compound & case & method & remark & result \\
\hline
Si(001)-2×1 with adsorbed H on all spectator sites & band of the symmetric Ge-H stretch of GeH3 bonded to Ge (one mode per cell) at the reacting site after the step Ge2H6(g) → GeH3* + GeH3* (at the two atoms of one dimer (bare Si and bare Ge)), in-plane cell area of 2.4 nm² & PBEsol & not checked against measurements; the product may have lower forms; rough, from few k-points & per-cell infrared absorption intensity summed over x and y in the surface plane 34 km/mol \\
(0001)-oriented α-Al$_2$O$_3$ with a hydroxylated surface (15.3 bridging OH sites/nm²) & band of the bend of CH bonded to two C (the 6th highest in wavenumber of 9 such; one mode per cell) at the reacting site after the step O-H* + SiPh(OMe)3 → O-SiPh(OMe)2* + MeOH, in-plane cell area of 1.4 nm² & rev-vdW-DF2 & not checked against measurements; the product may have lower forms & out-of-plane IR intensity per cell 0.4 km/mol \\
amorphous SiO2 with 4.1 OH per nm² & band of the O-H stretch of hydrogen-bonded OH bonded to Si (the highest in wavenumber of 3 such; one mode per cell) at the reacting site after the step O-H* + SiMe3(OMe) → O-SiMe2(OMe)* + CH4, 1.5 nm² cell & rev-vdW-DF2 & not checked against measurements; one small patch, and a learned potential made the glass; the product may have lower forms & out-of-plane IR intensity per cell 10 km/mol \\
amorphous InGaZnO$_4$ with a surface OH density of 6.9 nm⁻² & band of the bend of OH bonded to two Zn (the higher in wavenumber of 2 such; one mode per cell) at the reacting site before the step O-H* + Si(OEt)4 → O-Si(OEt)3* + EtOH, in-plane cell area of 1.2 nm² & PBEsol & not checked against measurements; one small patch, and a learned potential made the glass; rough, from few k-points & per-cell infrared absorption intensity summed over x and y in the surface plane 86 km/mol \\
otherwise H-covered Ge(110) & band of the bend of GeH bonded to three Ge (4 modes per cell) beside the reacting site before the step Si2H6(g) → Si2H5* + H* (at two bonded surface atoms (bare Ge and bare Ge)), 1.4 nm² cell & r²SCAN+rVV10 & not checked against measurements & out-of-plane IR intensity per cell 2.4 km/mol \\
In$_{0.5}$Ga$_{0.5}$P(001)-(2×2) surface covered by H & band of the antisymmetric C-H stretch of CH3 bonded to Zn (2 modes per cell) at the reacting site after the step Zn(CH3)2(g) + H* → ZnCH3* + CH4(g) (at a surface P atom; with one H on each dimer), in-plane cell area of 1.3 nm² & PBEsol & not checked against measurements; the product may have lower forms; rough, from few k-points & per-cell infrared absorption intensity summed over x and y in the surface plane 8.4 km/mol \\
amorphous HfO$_2$ with a surface OH density of 6.7 nm⁻² & band of the symmetric Hf-O stretch of OH bonded to two Hf (mixed with the Hf-O stretch of OH bonded to Hf; one mode per cell) at the reacting site before the step O-H* + MoO2Cl2 → O-MoO2Cl* + HCl, in-plane cell area of 1.2 nm² & PBEsol & not checked against measurements; one small patch, and a learned potential made the glass; less sure, as it couples to atoms that were held & out-of-plane IR intensity per cell 19 km/mol \\
bare Mo(110) & band of the symmetric Mo-C stretch of C bonded to three Mo and O (one mode per cell) at the reacting site after the step CoCp(CO)2 → Co(C5H5)(CO)* + CO*, 1.1 nm² cell & rev-vdW-DF2 & not checked against measurements; the product may have lower forms & out-of-plane IR intensity per cell 0.0 km/mol \\
Si$_{0.5}$Ge$_{0.5}$(100) bearing OH at the Si end and H at the Ge end of each dimer, zigzagging along the dimer row & band of the torsion of CH3 bonded to N (mixed with the skeletal bend at Hf bonded to three N and O; 2 modes per cell) at the reacting site after the step O-H* + Hf(NMe2)4 → O-Hf(NMe2)3* + HNMe2, in-plane cell area of 1.2 nm² & PBEsol & not checked against measurements; one random arrangement of the alloy; the product may have lower forms; rough, from few k-points & per-cell infrared absorption intensity summed over x and y in the surface plane 16 km/mol \\
clean Cu(111) & band of the symmetric Ru-O stretch of O bonded to three Cu and Ru (mixed with the antisymmetric Cu-O stretch of O bonded to three Cu and Ru; one mode per cell) at the reacting site after the step RuO4 → RuO3* + O*, in-plane cell area of 0.9 nm² & rev-vdW-DF2 & not checked against measurements; the product may have lower forms & out-of-plane IR intensity per cell 2.5 km/mol \\
otherwise clean Si0.75Ge0.25(001)-2×1 & band of the Si-H stretch of SiH bonded to Ge and two Si (one mode per cell) at the reacting site before the step H* + H* → H2(g) (at the two atoms of one dimer (Si-H and Si-H)), in-plane cell area of 2.4 nm² & PBEsol & not checked against measurements & out-of-plane IR intensity per cell 6.6 km/mol \\
clean Rh(111) & band of the Rh-C stretch of CH3 bonded to Al and Rh (one mode per cell) at the reacting site after the step AlMe3 → AlMe2* + Me*, in-plane cell area of 1.0 nm² & PBEsol & not checked against measurements; the product may have lower forms & out-of-plane IR intensity per cell 1.2 km/mol \\